DFT results

vapor-phase abstraction reaction of SiCl(CH3)3 with chlorine atoms producing SiCl(CH2)(CH3)2 and HCl by ωB97X-D3(BJ) => Δ_rS(298 K, 1 bar) 39.5 J/(mol K), vibrational zero-point term in Δ_rH -17.9 kJ mol⁻¹
insertion Ti(CH3)Cl3(g) + SiCl2(g) → Ti(SiCl3)(CH3)Cl2(g) by ωB97X-D3(BJ) => Δ_rS(298 K, 1 bar) -156.2 J/(mol K), vibrational zero-point term in Δ_rH 2.5 kJ mol⁻¹